Calculated properties

r²SCAN+rVV10 gives the neutral V_{C} defect in orthorhombic Ca2Ni2GaC [Immm] (24 atoms per supercell) a mean density of states in a window of roughly ±0.4 eV centred on E_F of 0.448 states/eV per atom. r²SCAN+SOC predicts that a (010)-oriented surface of orthorhombic Ta4Pd [Fmmm] (t_film = 4.5 Å) has a vacuum work function of 4.56 eV.